Computed values

BaLa₂Se₃ in P3̄m1 by PBEsol -> calculated band gap 0.0 eV
VC in Cmcm by HSE06 -> calculated band gap 0.0 eV; vs experimental value: VC (NaCl type, Fm-3m): band gap = 0 eV (a metal, no gap)
ZnCdHgSe₂Te in Cm by r2SCAN -> calculated band gap 0.0 eV
Ga₂Se₃ in Imm2, on the lattice of Ga2S3 by HSE03 -> calculated band gap 1.6 eV; vs experimental value: unstrained Ga2Se3 (phase not stated): band gap = 1.98 eV
RbNaZn₂As₂ in P3̄m1 by PBEsol+D3 -> calculated band gap 0.6 eV
Sn₂SSe₃ in P1̄ by HSE06 -> calculated band gap 1.1 eV
VZn3Ga3 in R-3m by PBEsol -> calculated band gap 0.0 eV
Li₂Ga₂Se₃Te in C2, -1% biaxial strain in the (010) plane by mBEEF -> calculated band gap 2.6 eV
Sr₂TaNO₃ in Cmcm, -3.6% biaxial strain in the (010) plane, other dimensions held by LDA -> calculated band gap 0.8 eV
SnCd₂Hg₂Se₅ in I4̄m2 by SCAN0 (remark: doubtful) -> calculated band gap 1.1 eV
Ga₅AlP₆ in Pmm2 by HSE06 -> calculated band gap 2.3 eV
LiMg₃La₂Pd₄ in C222 by optB88-vdW -> calculated band gap 0.0 eV
InGaSbN in P4/nmm by GAM -> calculated band gap 0.0 eV
La₂AsSb in R3̄m by HISS -> calculated band gap 0.0 eV
Hf₂Sn in I4/mmm by HSE12s -> calculated band gap 0.0 eV
MgSiO₃ in P2₁/m by HSE06+D3 -> calculated band gap 6.8 eV; vs experimental value: MgSiO3 (enstatite, Pbca): band gap = 8.8 eV (300 K, normal-incidence specular reflectance)
Sn2TaSe4Te2 in C2/m by HSE06 -> calculated band gap 0.0 eV
MgF2 in Pa-3 by DD-r2SCANH -> calculated band gap 13.3 eV; vs experimental value: MgF2 (P42/mnm): band gap = 12.2 eV
Li₄AgAu₃Se₄ in C2/m by HSE06 (remark: doubtful: it relaxed to a cell whose proportions differ from the given one's by over 8%) -> calculated band gap 2.3 eV
Hg₂SiSeS₃ in P1 by r2SCAN -> calculated band gap 1.4 eV
CsKLi₂ZrSe₄ in P2 by DD-PBE0 -> calculated band gap 4.2 eV
ScPtAg₂ in P4/mmm, at 10 GPa by HSE06 -> calculated band gap 0.0 eV
K₂TiF₄Cl₂ in C2/m by PBE0 -> calculated band gap 5.7 eV
ZrVSe₂Te₂ in P2/m, on the lattice of ZrHfSe2Te2 by M06-SX -> calculated band gap 0.0 eV